DFT results

1. h-BN (monolayer, free-standing), defect: I_N: r2SCAN+rVV10 (remark: such values missed their lab check) transition level above valence band (+2/+1) -1.10 eV, transition level relative to the vacuum level (+2/+1) -7.14 eV, transition level above valence band (+1/0) -0.14 eV, transition level relative to the vacuum level (+1/0) -6.18 eV, transition level above valence band (0/-1) 4.61 eV, transition level relative to the vacuum level (0/-1) -1.43 eV
2. wurtzite-structure Al0.75Sc0.25N with 8.33% of its cation sites occupied by Gd, stress-free, one quasi-random Al32Sc12Gd4N48 cell: DFT-LDA (remark: not checked against measurements) lattice constant a 3.266 Å, lattice constant c 4.984 Å
3. two-atom system of uncharged Pd and Hg in free space, lowest electronic state found, spin-unrestricted: scalar-relativistic LDA (remark: unlike r2SCAN's) net number of unpaired spins (1 Å apart) 0.00
4. bilayer of WSSe (Se-W-S from the bottom) on WSSe (S-W-Se from the bottom) midway between AbA BcB and AbA CaC stacking, sites lettered from the bottom, anions in capitals, doped by two symmetric gates, carriers at 300 K, atoms held fixed: r2SCAN+rVV10 (remark: not checked against measurements) electronic free energy relative to AbA BcB stacking with 3×10¹³ holes per cm² 13.00 meV per unit cell, electronic free energy relative to AbA BcB stacking with 1×10¹³ holes per cm² 12.84 meV per unit cell, electronic free energy relative to AbA BcB stacking with 0.3×10¹³ holes per cm² 12.73 meV per unit cell, electronic free energy relative to AbA BcB stacking with no carriers 12.68 meV per unit cell, electronic free energy relative to AbA BcB stacking with 0.3×10¹³ electrons per cm² 12.67 meV per unit cell, electronic free energy relative to AbA BcB stacking with 1×10¹³ electrons per cm² 12.64 meV per unit cell
5. Al (space group Fm-3m), fluorine in an interstitial position, in the lowest form on its migration path: DFT (r2SCAN) (remark: the same calculation in PBEsol missed its lab check) isotropic principal value of the elastic dipole (positive if it expands the crystal) 7.8 eV
6. gaseous nPr, name: propyl radical: r2SCAN-D4//ωB97X-D3(BJ) (remark: not checked against measurements; the ion is at best metastable) anion vertical detachment energy 0.13 eV
7. β-Si3N4(0001) with 6.0 F and 6.0 NH per nm², C atom (in C4H10AlO; bonded to H, O and 2 C) of reacted AlMe2(OiPr) (split into C4H10AlFO (with F from the slab, on F) and CH3 (on Si)), coverage 0.67 per nm²: r2SCAN+rVV10 (remark: other products may be lower) bond length C-H 1.10 Å, bond length C-O 1.42 Å, bond length C-C 1.52 Å, height above the adsorbate-free surface's top heavy atom 2.9 Å
8. AuHf2 (space group I4/mmm), r2SCAN structure: HSE06 + Boltzmann transport with a constant mean free path (remark: not checked against measurements) transverse orbital magnetoresistance Δρ/ρ (averaged over three axes, with field times mean free path at 100 T nm) 0.70 %, transverse orbital magnetoresistance Δρ/ρ (averaged over three axes, with field times mean free path at 1000 T nm) 26 %, longitudinal orbital magnetoresistance Δρ/ρ (averaged over three axes, with field times mean free path at 100 T nm) 0.50 %, longitudinal orbital magnetoresistance Δρ/ρ (averaged over three axes, with field times mean free path at 1000 T nm) 14 %
9. Ti-alloyed polar Pca2₁ Hf0.5Zr0.5O2 with Ti on 12.5% of cation sites, (111) film at 0% biaxial strain, one quasi-random Hf14Zr14Ti4O64 cell, single domain, axis 1 the long one and 3 along the polarization as counted from fluorite: DFT (PBEsol) (remark: not checked against measurements) elastic constant C11 293 GPa, elastic constant C22 364 GPa, elastic constant C33 354 GPa, elastic constant C23 109 GPa, elastic constant C13 71 GPa, elastic constant C12 106 GPa
10. Mo(PF3)6(g) + 6 H2(g) → Mo(s) + 4 PF3(g) + 2 PH3(g) + 6 HF(g): ωB97M-V with measured sublimation enthalpies (remark: this method missed its lab check) reaction enthalpy at 298 K 5.22 eV
11. HfF4 in amorphous form, ligand transfer F* + Hhfac → hfac* + HF, which hands hfac to a top Hf atom (originally bonded to 6 F), 1.39 nm² cell: rev-vdW-DF2//r2SCAN+rVV10 (remark: not checked against measurements; one site of one small amorphous model) adsorption energy before reaction (negative if bound) -1.12 eV, reaction energy (from the separated reactants to the adsorbed products, before desorption) 0.33 eV, reaction energy (from the separated reactants to the separated products, in the surface's lowest form found) -0.46 eV
12. two-atom system of uncharged He and Mo in free space, lowest electronic state found, positive if the Mo end is positive: scalar-relativistic r2SCAN dipole moment (0.7 Å apart) 1.08 D, dipole moment (0.8 Å apart) 1.14 D, dipole moment (0.9 Å apart) 1.13 D, dipole moment (1 Å apart) 1.02 D, dipole moment (1.1 Å apart) 0.88 D, dipole moment (1.2 Å apart) 0.74 D
13. reactant adduct in the vapor-phase ligand-exchange step NbBr5 + Al(C2H5)3 → Nb(C2H5)Br4 + Al(C2H5)2Br, singlet: PW6B95-D3(BJ)//ωB97X-D3(BJ) (remark: not checked against measurements) enthalpy at 298 K relative to the separated reactants -51.4 kJ/mol
14. gaseous TaF5(thf), thf: tetrahydrofuran: PBE0-D3(BJ) shortest Ta-F distance (centre to ligand) 1.846 Å, longest Ta-F distance (centre to ligand) 1.883 Å, Ta-O distance (centre to ligand) 2.193 Å, intrinsic atomic orbital charge on the central Ta 2.21 e, Bader charge on the central Ta 3.29 e
15. aqueous Ge(OH)3-NHGeH3, before any attack on the bond shown by the dash: B3LYP-D4/C-PCM Ge-N distance (bond to the leaving group) 1.799 Å
16. α-quartz SiO2, platinum in an interstitial position: r2SCAN with HSE06 band edges (remark: a lower state may be missing; such peaks were too low in GaN) emission peak if radiative (electron capture at charge +1) 2.86 eV